Computed values

Crystal, Space group, Case, Theory, Remark, Result
CuCrSe2, R3m, -, hybrid DFT (HSE06), -, lowest optical phonon at the zone centre (negative if imaginary) 72.36 cm⁻¹
W6AlGe, Pm-3, -, MACE-MPA-0 (machine-learned potential), -, lowest optical phonon at the zone centre (negative if imaginary) 88.66 cm⁻¹
Cs3RbS2, P-4m2, -, PBE0-1/3, -, computed band gap 4.02 eV
Be3 Cd1 S3 Se1, "Pmm2, no. 25", uniaxial [100] strain of -1.5%, DFT (r2SCAN), -, computed band gap 3.03 eV
MgZnSeTe, R3m, -, DFT (r2SCAN), -, formation energy -0.99 eV per atom
Ba2 H7 Tc1, "Cm, no. 8", [001]–[010] shear strain: +6.75%, PET-OMat-S+D3(BJ) (machine-learned potential), without LO-TO splitting, highest zone-center phonon frequency 1967 cm⁻¹
Al1 Cu2 Ni1, "I4̄m2, no. 119", -, MACE-MPA-0 (machine-learned potential), -, bulk modulus 146 GPa
CaMg5P4, P-3m1, +1.6% biaxial strain in the (0001) plane, DFT-PBEsol, -, static dielectric constant 19.1